VO2F [No. 9] / DFT (r2SCAN) / elastic constant C11 57.6 GPa / elastic constant C12 -13.8 GPa / elastic constant C13 22.0 GPa / elastic constant C22 73.0 GPa / elastic constant C23 15.8 GPa / elastic constant C33 133 GPa
Nb2RuPdSn2 [I-42d] / DFT (r2SCAN) / elastic constant C11 240 GPa / elastic constant C12 121 GPa / elastic constant C13 121 GPa / elastic constant C33 244 GPa / elastic constant C44 69.3 GPa / elastic constant C66 67.1 GPa
AgSO3F [No. 4] / DFT (r2SCAN) / elastic constant C44 5.2 GPa / elastic constant C55 5.8 GPa / elastic constant C66 11.7 GPa / elastic constant C15 -1.1 GPa / elastic constant C25 -2.3 GPa / elastic constant C35 -1.1 GPa
BaSr2MoN4 [No. 31] / DFT (r2SCAN) / elastic constant C11 108 GPa / elastic constant C12 79.8 GPa / elastic constant C13 71.2 GPa / elastic constant C22 96.9 GPa / elastic constant C23 53.0 GPa / elastic constant C33 78.0 GPa
MnIn2HfO6 [No. 146] / r2SCAN+U and HSE06 / elastic constant C15 -0.6 GPa
ordered Ge0.5Si0.5O2 [No. 152] / DFT (r2SCAN) / elastic constant C11 73.3 GPa / elastic constant C12 20.6 GPa / elastic constant C13 22.6 GPa / elastic constant C33 112 GPa / elastic constant C44 46.9 GPa / elastic constant C14 6.6 GPa
Sr2SnSeS3 [No. 40] / r2SCAN+rVV10 and r2SCAN / elastic constant C44 13.5 GPa / elastic constant C55 13.2 GPa / elastic constant C66 21.5 GPa
Ba2NbF8 [No. 8] / r2SCAN and HSE06 / elastic constant C11 96.1 GPa / elastic constant C12 45.5 GPa / elastic constant C13 42.1 GPa / elastic constant C22 54.5 GPa / elastic constant C23 42.1 GPa / elastic constant C33 128 GPa
Ba4Zn3F14 [No. 189] / DFT (r2SCAN) / elastic constant C11 107 GPa / elastic constant C12 51.1 GPa / elastic constant C13 55.0 GPa / elastic constant C33 98.8 GPa / elastic constant C44 28.7 GPa
SeS [No. 19] / r2SCAN+rVV10 and r2SCAN / elastic constant C11 28.9 GPa / elastic constant C12 8.2 GPa / elastic constant C13 6.1 GPa / elastic constant C22 21.5 GPa / elastic constant C23 10.1 GPa / elastic constant C33 17.3 GPa
SrLaMo2O8 [No. 82] / r2SCAN+U and HSE06 / elastic constant C11 162 GPa / elastic constant C12 96.6 GPa / elastic constant C13 56.4 GPa / elastic constant C33 125 GPa / elastic constant C44 35.2 GPa / elastic constant C66 50.4 GPa
K3Co2F7 [No. 5] / r2SCAN+U and HSE06 / elastic constant C11 106 GPa / elastic constant C12 36.5 GPa / elastic constant C13 39.0 GPa / elastic constant C22 119 GPa / elastic constant C23 34.6 GPa / elastic constant C33 117 GPa